Calculated properties

Task: estimate the r2SCAN+rVV10 + harmonic transition-state theory on rescaled rev-vdW-DF2 geometries and vibrations result for H diffusing outward at the Cu(100) surface (Γ_H = 15.4 nm⁻² (9 atoms per cell), only the most weakly bound adatom moves, most stable site 2.15–4.3 Å deep → most stable site 0–2.15 Å deep, over-the-barrier only (no tunneling)) (remark: not checked against measurements; metastable, as a structure with another adatom moved lies lower; the saddle leads to a state with another adatom moved).
Answer: base-10 logarithm of the rate constant in s⁻¹ at 200 °C 9.2, base-10 logarithm of the rate constant in s⁻¹ at 300 °C 9.9 and base-10 logarithm of the rate constant in s⁻¹ at 400 °C 10.3